Computed values

4H-silicon carbide, Al–F defect pair (Al$_{\mathrm{Si}}$–F$_{\mathrm{i}}$), 4H polytype, charge -1, spin 1/2, on the hexagonal site of Si, about C1 symmetry, nucleus: Si with 4 C at 1.83 to 1.89 Å, 1.83 Å from the atom with the most spin, mean of 2 alike; HSE06 (remark: this charge is never the stable one; the isotropic part lacks core polarization); smallest-magnitude principal value of the ²⁹Si hyperfine tensor: 26.8 MHz; ²⁹Si hyperfine parameter A$_2$ (principal values ordered by magnitude): 29.5 MHz; largest-magnitude principal value of the ²⁹Si hyperfine tensor: 31.5 MHz
Si (silicon), In–S defect pair (In$_{\mathrm{Si}}$–S$_{\mathrm{Si}}$), charge 0, spin 1/2, about C3v symmetry, nucleus: Si with 3 Si at 2.34 to 2.35 Å and 1 S at 2.39 Å, with the most spin, mean of 3 alike; HSE06 (remark: probably depends on the cell's size; the isotropic part lacks core polarization); smallest-magnitude principal value of the ²⁹Si hyperfine tensor: -25.6 MHz; ²⁹Si hyperfine parameter A$_2$ (principal values ordered by magnitude): -25.6 MHz; largest-magnitude principal value of the ²⁹Si hyperfine tensor: -62.1 MHz